Calculations on CoRuNi4Cu6 in Cm with DFT-HSE06 (remark: doubtful: it includes the strain energy of another functional's geometry) yield a RuNi2Cu3–CoNi2Cu3 mixing energy (Pm endmembers as reference) of -49.61 meV/atom.